DFT results

YKO2(11-20) (P63/mmc), 5.1 Å film
functional: HSE06
computed minimum direct band gap: 2.726 eV